DFT results

rev-vdW-DF2 run on reaction H2* → 2 H* on Ru(0001) precovered with 1.3 chd per nm², 1.59 nm² cell, chd: 1,3-cyclohexadiene (remark: not checked against measurements; the search may have missed a lower arrangement of the layer) finished: ΔE_r (each adsorbed species calculated separately) = -0.73 eV
rev-vdW-DF2//r2SCAN+rVV10 run on amorphous Al₂O₃ slab terminated by 7.2 F per nm², reaction Ru(tmm)(CO)3 → Ru(tmm)(CO)2* + CO (Ru(tmm)(CO)3 = tricarbonyl(trimethylenemethane)ruthenium), slab cell with a surface area of 1.11 nm² (remark: not checked against measurements; one patch of a glass that a learned potential made; the slab has a lower form) finished: adsorbed-product state energy with respect to the isolated reactants = 0.49 eV, net reaction energy with reactants and products at infinite separation = 0.64 eV, energy cost of desorbing the volatile by-product = 0.15 eV
r2SCAN+rVV10//rev-vdW-DF2 run on the reaction CH3C* → CH3* + C* on Si-terminated TiSi(210) (axes b < c < a) (remark: not checked against measurements; the surface itself rearranges) finished: ΔE_r (each adsorbed species calculated separately) = 1.03 eV
optB88-vdW//rev-vdW-DF2 run on cyclo[C(CHC)CHCHCHCH]* → CHCHCHC(CH)CHC* on Rh(111) (remark: not checked against measurements) finished: ΔE_r (each adsorbed species calculated separately) = 0.66 eV
optB88-vdW//rev-vdW-DF2 run on BHOH* fragmentation step giving BH* + OH* on an Mo(110) slab (remark: not checked against measurements) finished: ΔE_r (each adsorbed species calculated separately) = -0.12 eV
r2SCAN+rVV10//rev-vdW-DF2 run on reaction NbCl₂* + H* → NbCl* + HCl* on Si-terminated NbSi₂(101̄2) (remark: this method puts whole depositions too far uphill; the surface itself rearranges) finished: ΔE_r (each adsorbed species calculated separately) = 1.59 eV
rev-vdW-DF2 run on Al(Me-amd)(CH₃)₂* → Al(Me-amd)(CH₃)* + CH₃* on the Al/Rh-terminated RhAl(110) surface, Me-amd: N,N'-dimethylacetamidinate (remark: this method puts whole depositions too far uphill) finished: ΔE_r (each adsorbed species calculated separately) = -0.31 eV
r2SCAN+rVV10 run on a-Si₃N₄ slab terminated by NH₂ (4.3 nm⁻²) and NH (4.3 nm⁻²), reaction [C2H3O2]* + WF6 → F* + [C2H3O2]WF5 at a full inhibitor layer of acetic acid (bound by AcOH + NH2* → C2H3O2* + NH3; 4.3 per nm²), less one molecule per cell,, slab cell with a surface area of 1.16 nm² (remark: not checked against measurements; its edge-sharing tetrahedra may be unusually reactive; one patch of a glass that a learned potential made; the by-product is still bonded; the slab has a lower form) finished: energy of the byproduct-bound intermediate relative to the separated reactants = -0.94 eV
rev-vdW-DF2 run on the reaction SiCl* + H* → HCl* + Si* on Si-terminated tetragonal MoSi2(112) precovered with 14.5 O per nm², 1.24 nm² cell (remark: not checked against measurements; the surface itself rearranges; the layer rearranges into a higher form than its reference, and a lower one may exist; the layer has a lower arrangement that the search missed; may include a further rebuilding of the surface) finished: ΔE_r (each adsorbed species calculated separately) = 2.60 eV
optB88-vdW//rev-vdW-DF2 run on the reaction CHCCHC* → CHCCH* + C* on Ir(111) (remark: not checked against measurements) finished: ΔE_r (each adsorbed species calculated separately) = 0.16 eV
HSE06-D3(BJ)//r2SCAN+rVV10 run on Si(100)-(2×1):H with one H per dimer atom, reaction aniline → NHPh* + H* (by N-H scission, opening one of the surface's Si-Si bonds), slab cell with a surface area of 1.18 nm² (remark: not checked against measurements) finished: adsorbed-product state energy with respect to the isolated reactants = -0.64 eV
rev-vdW-DF2 run on reaction Mo((CH3)3CNH)(NH3)* → Mo((CH3)3CNH2)(NH2)* on Mo/N-terminated β-Mo2N(001) (remark: this method puts whole depositions too far uphill) finished: ΔE_r (each adsorbed species calculated separately) = -0.10 eV
rev-vdW-DF2 on r2SCAN+rVV10 geometries run on amorphous carbon-doped silicon oxide (SiCOH) with a methyl/Si molar ratio of two thirds (represented by Si₂₇C₁₈O₄₅H₅₄), reaction Si-O + H2S → Si-SH + H-O of one molecule with one Si-O bond, attack on Si bonded to 3 O and 1 C, cleaving one typical 1.62 Å bond to O that bridges 2 Si at 150° (remark: the same calculation in r2SCAN+rVV10 missed its lab check on reaction energies; the glass is a bond-switching model) finished: Δ_rE relative to the infinitely separated molecule and glass, negative if exoergic = 0.92 eV
HSE06-D3(BJ)//r2SCAN+rVV10 run on a-SiO₂ with a surface Si-CH₃ concentration of 4.1 × 10¹⁴ cm⁻², etch step (*O)3Si(CH3) + HF(g) + H2O(g) → (*O)2SiF(CH3) + *OH + H2O(g) (HF breaking the Si-O back bond, with H2O as the proton's relay), reacting Si initially has nearest neighbors O at 1.62, 1.64 and 1.67 Å and C at 1.85 Å and loses its bond to the one at 1.62 Å, 1.45 nm² cell (remark: not checked against measurements; may include the release of crowding strain; one patch of a glass that a learned potential made; one site of one small amorphous model) finished: reaction energy ΔE_r (free reactants → free products) = -0.07 eV, final-state energy relative to the separated reactants (products still adsorbed) = -0.58 eV
RPBE//rev-vdW-DF2 run on the reaction N(CH3)2* → CH3NCH2* + H* on W(110) (remark: not checked against measurements) finished: ΔE_r (each adsorbed species calculated separately) = -0.86 eV
RPBE//rev-vdW-DF2 run on MoCl₃* → MoCl₂* + Cl* on the Si-terminated Mo₃Si(110) surface (remark: this method puts whole depositions too far uphill) finished: ΔE_r (each adsorbed species calculated separately) = -0.05 eV